Calculated properties

[ωB97X-D3(BJ)] intermediate of the gas-phase silylation Ir(Me-amd)(CO)2 + Si2H6 → Ir(SiH3)(CO)2 + SiH3N(C(CH3)(NCH3))(CH3), singlet, whose only reacting bonds are the old Ir-N and the new Ir-Si; Me-amd: N,N'-dimethylacetamidinate: entropy difference ΔS vs. free reactants (298 K, 1 bar) = -167.7 J/(mol K), Ir–Si bond length (additional bond between the reactants) = 2.39 angstrom, Mayer bond order of the extra iridium–silicon bond connecting the two reactant fragments = 0.79, total Hirshfeld charge of the reactant 1 fragment = 0.22 e
[ωB97X-D3(BJ)] the product complex of the gas-phase abstraction Ga(CH3)3 + NH2 → Ga(CH2)(CH3)2 + NH3, doublet: entropy difference ΔS vs. free reactants (298 K, 1 bar) = -128.7 J/(mol K), Ga–N bond length (additional bond between the reactants) = 2.19 angstrom, Mayer bond order of the extra gallium–nitrogen bond connecting the two reactant fragments = 0.35, total Hirshfeld charge of the reactant 1 fragment = -0.12 e, net spin population on the first reactant fragment = 0.98